Computed values

ZnO (P63mc) at a doping level of 2.6×10²¹ cm⁻³ (6.25% substitution of Zn by Nb), regularly spaced neutral dopants, constrained to the pristine r2SCAN cell, no SO coupling by r2SCAN meta-GGA (remark: not checked against measurements) => band velocity relative to the undoped band's (corrected for the array's band folding, at the Fermi surface) 0.96, spectral weight kept by the unfolded band (at the Fermi surface) 91 %, share of the band on Nb (at the Fermi surface) 4.7 %, share of the band on the replaced atom before doping (at the Fermi surface) 2.6 %
amorphous indium gallium zinc oxide with an atomic ratio of In:Ga:Zn = 1:4:1, Zn atom (neighbours O at 1.94, 1.95, 2.26 and 2.36 Å; H at 1.58 Å; nearest metal Ga at 2.92 Å; 1.58 Å from the defect) at interstitial H (charge -1; as H on metal; nearest metals Zn at 1.6 Å, Ga at 1.8 Å, Ga at 2.7 Å, Ga at 3.4 Å and Ga at 3.4 Å) by HSE06 ΔSCF on r²SCAN geometries (remark: not checked against measurements; a learned potential made the glass; usually not the lowest form at this charge; without the cell's charged background, about 0.2 eV higher per unit of positive charge) => core-level Zn 2p binding-energy shift (relative to its element's mean in the defect-free film) -0.12 eV
diamond cubic silicon, defect pair of substitutional tin and the silicon self-interstitial, spin magnetic moments of 1 and 0 μB in charge states +1 and 0, respectively, metastable in charge state +1 by r2SCAN meta-GGA (remark: one charge is never the lowest (negative U); it has rearranged away from the named sites; the pair isn't bound at some charges; such energies were too low in their lab check) => vertical emission energy if radiative (electron capture at charge +1) 0.14 eV, vertical photoionization energy (hole release from charge +1) 0.63 eV
the gas-phase ion-pair formation e⁻ + Hf(NMe2)(OH) → Hf(NMe2)⁺ + OH⁻ + e⁻ by PBE0-D3(BJ)//ωB97X-D3(BJ) (remark: not checked against measurements) => thermochemical threshold energy at 0 K 9.80 eV
the reaction MoCl2* → MoCl* + Cl* on Mo(110) precovered with 7.1 N per nm², 1.12 nm² cell by RPBE//rev-vdW-DF2 (remark: this method puts whole depositions too far uphill; the layer rearranges into a higher form than its reference, and a lower one may exist) => reaction energy (each species adsorbed separately) -0.36 eV
the gas-phase protolysis MoCl5 + N2H4 → Mo(NH2NH)Cl4 + HCl by ωB97M-V//ωB97X-D3(BJ) (remark: this method missed its lab check on transition metals' reaction enthalpies) => reaction enthalpy at 298 K -64.7 kJ/mol, Gibbs energy of reaction at 100 °C and 1 bar -55.7 kJ/mol, Gibbs energy of reaction at 200 °C and 1 bar -53.7 kJ/mol, Gibbs energy of reaction at 300 °C and 1 bar -51.8 kJ/mol, Gibbs energy of reaction at 400 °C and 1 bar -50.1 kJ/mol
P on Sn's site in free-standing monolayer 1T-SnS2 by r²SCAN+rVV10 (remark: not checked against measurements) => formation energy when neutral (from black P and α-Sn) 2.23 eV
dibarium nitride (R-3m), r2SCAN-optimized geometry by r2SCAN meta-GGA (remark: without dispersion, so weakly bound layers or chains may lie too far apart) => product ρλ of resistivity and mean free path (constant mean free path, along a) 27.6 ×10⁻¹⁶ Ω m², product ρλ of resistivity and mean free path (constant mean free path, along c) 229 ×10⁻¹⁶ Ω m², product ρλ of resistivity and mean free path (constant mean free path, from the conductivity's mean over directions) 39.1 ×10⁻¹⁶ Ω m²
bare (100) face of TiN, inhibitor layer of thiophene (bound by thiophene → C4H3S* + ½ H2), surface cell area 1.78 nm² by RPBE//r²SCAN+rVV10 (remark: r2SCAN+rVV10 missed its lab check on layers' densities and losses; its electronic state is in doubt; this layer may not form) => reaction energy per added molecule (from 3.4 to 3.9 per nm²) 0.79 eV, reaction energy per added molecule (from 3.9 to 4.5 per nm²) 2.13 eV
dissociation of cyclo[CH$_{2}$CH$_{2}$CH$_{2}$CH$_{2}$CH$_{2}$CH$_{2}$CH$_{2}$CH]* into cyclo[CH$_{2}$CH$_{2}$CH$_{2}$CH$_{2}$CH$_{2}$CH$_{2}$CHCH]* and H* on the Si-terminated PtSi(011) surface (axes b < a < c) by RPBE//rev-vdW-DF2 => activation barrier from the adsorbed reactant 1.43 eV
TiP-type zirconium monoarsenide, r2SCAN-optimized geometry by PBEsol + Boltzmann transport with a constant mean free path (remark: the same calculation in r2SCAN missed its lab check) => apparent carrier density from the size of the mean Hall coefficient at 295 K 0.677 ×10²² cm⁻³, Hall mobility at 295 K per nm of mean free path 3.26 cm²/(V s)
initially bare Ni(100), after adsorbing 8.3 H per nm², reaction 1/2 H2(g) → H(surface), 0.96 nm² cell by r²SCAN+rVV10 (remark: this method missed its lab check) => mean reaction energy (from zero up to this coverage) -0.62 eV, mean reaction energy (from 4.2 per nm² up to this coverage) -0.62 eV
Fe grain-boundary diffusion in fcc Cu along the Σ5 (310)[001] symmetric tilt boundary by RPBE (remark: the same calculation in r2SCAN missed its lab check) => activation energy including any defect formation (along [001]) 0.75 eV, activation energy including any defect formation (along [1-30]) 1.03 eV, activation energy in the easiest direction minus the bulk's -1.01 eV, activation energy in the easiest direction minus the bulk's, plus the segregation energy -1.12 eV
HfZrO4 (Pc), F on O's site next to interstitial H, polar orthorhombic phase, Hf and Zr in alternate (001) planes, charge -1, spin 1/2, on the O site with 1 Hf and 2 Zr at a mean 2.11 Å, about C1 symmetry, nucleus: Zr with 1 H at 2.04 Å, 6 O at 2.06 to 2.55 Å and 1 F at 2.50 Å, 3.51 Å from the atom with the most spin by r²SCAN on HSE06 geometries (remark: not checked against measurements; this charge is never the stable one) => quadrupole coupling eQVzz/h of ⁹¹Zr 32.1 MHz
amorphous SiO$_{2}$ surface bearing 4.1 OH groups per nm², isopropoxodimethylaluminium adsorbed on a full inhibitor layer of bis(dimethylamino)dimethylsilane (bound by SiMe2(NMe2)2 + H* → SiC4H12N* + C2H7N; 2.1 per nm²), less one molecule per cell,, surface cell area 1.45 nm² by r²SCAN+rVV10 (remark: not checked against measurements; one patch of a glass that a learned potential made; the reference layer relaxed to a lower form; the slab has a lower form) => molecular adsorption energy (negative if bound) -1.62 eV
gas-phase dissociative ionization e⁻ + ZrCpBr2 → ZrBr2 + Cp⁺ + 2 e⁻ by r²SCAN-D4//ωB97X-D3(BJ) (remark: not checked against measurements) => thermochemical threshold energy at 0 K 12.78 eV
bare tungsten(110), reaction AlMe3 → AlMe2* + Me* (AlMe3 = trimethylaluminium) at a full inhibitor layer of (dimethylamino)trimethylsilane (bound by SiMe3(NMe2) → SiC5H14N* + ½ H2; 2.0 per nm²), less one molecule per cell,, cell footprint 1.48 nm², gas pressure set to 10 Pa by transition-state theory on r²SCAN+rVV10 (remark: not checked against measurements; with estimated vibrations) => log10 of the prefactor of the reaction from the adsorbed state in s⁻¹ (250 °C) 13.1, log10 of the rate constant of the reaction from the adsorbed state in s⁻¹ (250 °C) 11.3
•N≡Ga3 center near the interface of SiO$_{2}$ on GaN(1-100), 0.7 Å into the GaN from interface 2, total charge 0, reaction: N• + H2 → N-H + H by r²SCAN+rVV10 (remark: one path at one site in one model; not checked against measurements) => energy of the initial state relative to the neutral dangling bond alone and H2 in the gas -0.13 eV, energy of the transition state relative to the neutral dangling bond alone and H2 in the gas 0.05 eV, energy of the final state relative to the neutral dangling bond alone and H2 in the gas -0.48 eV, reaction energy from separated reactants to separated products -0.31 eV
gaseous IrH(PF3)2, name: hydridobis(trifluorophosphine)iridium by ωB97M-V without VV10//ωB97X-D3(BJ) (remark: not checked against measurements) => mean static electronic polarizability 13.3 Å³
the gas-phase ligand exchange RuCl2(CO)3 + Si2H6 → RuHCl(CO)3 + SiH3SiH2Cl by PW6B95-D3(BJ)//ωB97X-D3(BJ) (remark: not checked against measurements) => activation enthalpy at 298 K (from separated reactants, singlet path) -54.7 kJ/mol
amorphous indium gallium zinc oxide with an atomic ratio of In:Ga:Zn = 4:2:3, In atom (bonded to 5 O; 2.10 Å from the defect) at an O vacancy (charge +2; the missing O was bonded to 2 In, 1 Ga and 1 Zn; nearest metals Ga at 2.0 Å, In at 2.1 Å, In at 2.5 Å, Zn at 2.6 Å and Zn at 3.2 Å) by LAK on r²SCAN geometries (remark: such values missed their lab check, which had only other elements; a learned potential made the glass) => quadrupole coupling C_Q of ¹¹⁵In -236 MHz
AbA BaB configuration of single-layer WSSe atop single-layer WSe$_{2}$ with the S face of the S-W-Se sandwich in contact, atomic planes listed from the bottom, A/B/C for anions, layers strained to share one in-plane unit cell by DFT-LDA (remark: not checked against measurements) => interlayer spacing between the facing atomic planes 2.997 Å, electrostatic potential step (vacuum above minus below) 598.8 mV, interlayer shear mode of rigid layers 17.7 cm-1, interlayer breathing mode of rigid layers 28.9 cm-1
aqueous ligand substitution [Ga(H$_{2}$O)$_{6}$]³⁺ + C$_{2}$H$_{6}$O$_{2}$ → [Ga(C$_{2}$H$_{6}$O$_{2}$)(H$_{2}$O)$_{4}$]³⁺ + 2 H$_{2}$O, ligand, in any protonation state: ethylene glycol by ωB97M-V/SMD//B3LYP-D4 with no outer waters (remark: this method missed its lab check; the method's mean absolute error on like measurements is 8.1 log units) => log10 of the binding constant at 25 °C -0.3, standard Gibbs energy of reaction at 25 °C 1.9 kJ/mol
isolated slab of 6 cation layers cleaved from bulk α-Ga$_{2}$O$_{3}$ (corundum, R-3c) along the (11-20) plane, indexed with a = 5.0 Å, b = 5.0 Å, c = 13.4 Å, coverage of 2 H$_{2}$O per 39 Å² on each surface by r²SCAN+rVV10 (remark: not checked against measurements; sensitive to the arrangement of H; the k-mesh can miss a band edge) => ionisation energy (mean of both faces) 6.56 eV, electron affinity (mean of both faces) 2.99 eV, calculated band gap (counting any surface states) 3.57 eV